Computed values

HSE06 hybrid DFT predicts that mercury at the germanium position in rutile germanium oxide (net spin 1 μB at charge +1 and 2 μB at charge 0) (remark: such values missed their lab check) has a 0 K emission peak width (FWHM) for capture of a CBM electron by the +1 charge state of 0.65 eV.
r2SCAN+rVV10 gives the band of the rock of CH3 bonded to Si (the highest in wavenumber of 3 such; 3 modes per cell) at the reacting site after the step SiMe3(NMe2) → SiMe3* + NMe2* on bare α-quartz SiO2(0001), closed by siloxane bridges (1.4 nm² cell) (remark: the product may have lower forms) a contribution of the assigned motion to the band of 73 %.
r2SCAN meta-GGA gives an O atom (bonded to 2 In and 2 Zn; 2.70 Å from the defect) at interstitial H (charge -1; as H on metal; nearest metals Zn at 1.6 Å, Zn at 1.8 Å, Ga at 2.5 Å, Zn at 3.1 Å and In at 3.2 Å) in amorphous InGaZnO_x (In/Ga/Zn molar ratio 1/3/6) (remark: not checked against measurements; a learned potential made the glass; usually not the lowest form at this charge; without the cell's charged background, about 0.2 eV higher per unit of positive charge; with the core hole its sign may differ) an initial-state O 1s core-level shift (CLS) from the mean O binding energy in the defect-free film of -0.58 eV and an initial-state contribution to the O 1s binding energy shift, referenced to the same atom with no defect present of -0.05 eV.
LAK on r2SCAN geometries gives an In atom (bonded to 6 O; 3.38 Å from the defect) at an O vacancy holding two H (charge +2; as one H on metal and a hydroxyl; the missing O was bonded to 3 In and 1 Zn; nearest metals In at 2.0 Å, Zn at 2.3 Å, In at 2.4 Å, In at 2.8 Å and Zn at 2.8 Å) in amorphous In-Ga-Zn oxide (In:Ga:Zn = 2:1:3) (remark: such values missed their lab check, which had only other elements; a learned potential made the glass) a ¹¹⁵In quadrupolar coupling constant C_Q of -230 MHz.
LAK ΔSCF on r2SCAN geometries gives an In atom (neighbours O at 2.05, 2.11, 2.11, 2.22 and 2.26 Å; nearest metal Ga at 2.91 Å; 2.28 Å from the defect) at an O vacancy (charge +2; the missing O was bonded to 1 In and 2 Ga; nearest metals In at 2.3 Å, Ga at 2.3 Å, Ga at 2.4 Å, In at 2.9 Å and In at 3.4 Å) in amorphous InGaZnO_x (In/Ga/Zn molar ratio 3/2/1) (remark: not checked against measurements; a learned potential made the glass; includes a lasting rearrangement of the glass; without the cell's charged background, about 0.2 eV higher per unit of positive charge) a ΔE_B(In 3d) with respect to the pristine-film In average of 0.50 eV.
r2SCAN ΔSCF on r2SCAN+rVV10 geometries gives an O atom (bonded to H and C) of intact adsorbed HCOOH on pristine InP (110) facet (coverage 0.68 per nm²) (remark: not checked against measurements) a ΔE_B^IS(O 1s) with respect to O bound to H and C in gaseous HCOOH of 0.63 eV.
binary-encounter-Bethe (BEB) theory on G0W0 levels//ωB97X-D3(BJ) predicts that gaseous PtMe2(cod) (name: (1,5-cyclooctadiene)dimethylplatinum) (remark: not checked against measurements) has a total electron-impact ionization cross section at 50 eV of 35.3 Å², a total electron-impact ionization cross section at 70 eV of 36.8 Å², a total electron-impact ionization cross section at 100 eV of 35.4 Å², a total electron-impact ionization cross section at 200 eV of 27.8 Å², a total electron-impact ionization cross section at 500 eV of 16.2 Å² and a total electron-impact ionization cross section at 1000 eV of 9.77 Å².
PBEsol on HSE06 geometries gives beryllium at the silicon position in 3C-carborundum (3C polytype, charge -1, spin 1/2, about C3v symmetry, nucleus: Si with 4 C at 1.88 to 1.89 Å, 3.47 Å from the atom with the most spin, mean of 3 alike) a net spin within the atom's Voronoi cell of 0.000 electrons.